Computed values

According to PET-OMAD-S (machine-learned potential), Ti3TaAl8 (Cm) has a bulk modulus B of 111 GPa.

According to LDA, NaIn (Pm-3m, No. 221) has a bulk modulus B of 31 GPa.

According to SevenNet-l3i5 (machine-learned potential), NbMoN2 (Pmm2, No. 25) has a bulk modulus B of 314 GPa.

At the SevenNet-0 (machine-learned potential) level, MgCeLuGe2 (Cmmm, No. 65) shows a bulk modulus B of 68 GPa.